Crystal, Space group, System, Method, Shortest Ti–Ti distance [Å]
Y7TiN8, "Cm, #8", dopants on mutually distant sites, r2SCAN, 4.879